Crystal  Symmetry  System  Method  Remark  Result
ZnAg₂AsS₄  I4̄, no. 82  neutral Ag-site vacancy (VAg) (site 1 of 2), 32-atom cell  v2-sregTM  -  density of states within about 0.4 eV of the Fermi energy 0.311 states/eV per atom
La3Te2S  P-3m1  -  rev-vdW-DF2  -  density of states within about 0.4 eV of the Fermi energy 0.688 states/eV per atom
Al₅Ba₅Si  P6̄m2, no. 187  neutral Al-site vacancy (VAl) (3-fold site), 44-atom cell  r²SCAN+D4+SOC  doubtful  density of states within about 0.4 eV of the Fermi energy 0.408 states/eV per atom
Cu₃Ag₅  P4/mmm, no. 123  Au at the Ag position (AuAg) (site 2 of 3), 1 in 20  HSE  -  density of states within about 0.4 eV of the Fermi energy 0.244 states/eV per atom
RhIr₂Mo  Cmcm, no. 63  Cu at the Rh position (CuRh), 1 in 8  r²SCAN  -  density of states within about 0.4 eV of the Fermi energy 0.682 states/eV per atom
Nb₂V₂C₃Si  P3m1, no. 156  Ti at the vanadium position (Ti_V) (site 3 of 4), 25% Ti  HISS  -  density of states within about 0.4 eV of the Fermi energy 0.348 states/eV per atom
Nb₂CN  Cmc2₁, no. 36  As at the N position (AsN), 1 in 8  r²SCAN  -  density of states within about 0.4 eV of the Fermi energy 0.519 states/eV per atom
ZrHfSe₃Te  P3̄m1, no. 164  neutral Zr-site vacancy (VZr), 36-atom cell  r²SCAN+D3(BJ)  -  density of states within about 0.4 eV of the Fermi energy 0.123 states/eV per atom
PbGa₃Pt₂Ba₂  P1, no. 1  -  GGA-PBEsol  -  density of states within about 0.4 eV of the Fermi energy 0.525 states/eV per atom
Co3AsO8  R-3m  neutral As vacancy, 48-atom cell  N12  -  density of states within about 0.4 eV of the Fermi energy 0.635 states/eV per atom; spin polarization near the Fermi level -53.01 %; net spin magnetisation per cell 13 Bohr magnetons; maximum site-projected spin moment 0.619 Bohr magnetons
Rh₉Y₂Ca  C2/m, no. 12  neutral Rh-site vacancy (VRh) (site 1 of 3), 36-atom cell  HISS  -  density of states within about 0.4 eV of the Fermi energy 0.551 states/eV per atom
MgY2Pd3Al4  P-4m2  Pt substituting for Pd (8-fold site), 1 in 12  HSE  -  density of states within about 0.4 eV of the Fermi energy 0.473 states/eV per atom